1. amorphous InGaZnO4 of low density (5.53 g/cm³), Ga atom (with a share of the trapped electrons; neighbours O at 1.96, 1.97 and 1.97 Å; nearest metal Zn at 2.66 Å; 1.22 Å from the defect) at an O vacancy (charge 0; the missing O was bonded to 2 Ga and 2 Zn; nearest metals Ga at 1.2 Å, Zn at 1.8 Å, Zn at 1.9 Å, Ga at 2.6 Å and Ga at 2.9 Å): DFT-r2SCAN (remark: not checked against measurements; a learned potential made the glass; with the core hole its sign may differ) initial-state Ga 1s binding-energy shift (relative to its element's mean in the defect-free film) 0.81 eV, initial-state Ga 1s binding-energy shift (relative to the same atom without the defect) 0.30 eV